Calculated properties

At the DFT-PBEsol level, LaIr2Sn2 in I4/mmm shows a mean density of states in a window of roughly ±0.2 eV centred on E_F of 0.435 states/eV per atom, a Hill shear modulus of 54.42 GPa, a Young's modulus (Voigt–Reuss–Hill average) of 142.7 GPa, a single-crystal elastic constant C11 of 179.5 GPa, a single-crystal elastic constant C12 of 104.0 GPa and a single-crystal elastic constant C13 of 92.51 GPa.

According to r2SCAN+rVV10, trigonal Sn2ZrS4Te2 in P-3m1 (at 2 GPa) has a mean density of states in a window of roughly ±0.2 eV centred on E_F of 0.245 states/eV per atom.